Simulation summary

Li<sub>2</sub>TaNbSe<sub>6</sub> (R3) / GW (G0W0 from PBE) / computed VBM–CBM gap: 0.8 eV
In<sub>2</sub>Ga<sub>2</sub>SeTe<sub>3</sub> (Fmm2), +2.4% isotropic strain within the (001) plane / PET-OMAD-S (machine-learned potential) / min. optical phonon freq. at Γ (imag. as negative): -25.37 cm^-1
YInTe2Cl2, sheet / PBE (remark: doubtful) / ionization potential (IP): 5.8 eV
L12 triiron aluminide, spin polarisation off / PBEsol / mean density of states in a window of roughly ±0.4 eV centred on E<sub>F</sub>: 2.216 states/eV per atom / relative energy vs. the run started from ferromagnetic order: 342.9 meV per Fe atom
L21 CrCo<sub>2</sub>Si / PBEsol / mean density of states in a window of roughly ±0.2 eV centred on E<sub>F</sub>: 0.569 states/eV per atom / average Fermi velocity: 1.848 10⁵ m/s / spin polarization near the Fermi level: 98.19 % / maximum local spin moment: 1.916 Bohr magnetons
ScTlMo<sub>2</sub>O<sub>8</sub> (P-3m1) / PBEsol / V/N: 18 Å3/atom
BaSrHfTiO<sub>6</sub> (Pmmm), +1.5% uniaxial deformation along [001] / HSE06 / computed VBM–CBM gap: 3.7 eV
Ti3CN2 (C2/m), -2% biaxial strain in the (001) plane / PET-OMat-S (machine-learned potential) / V/N: 10 Å3/atom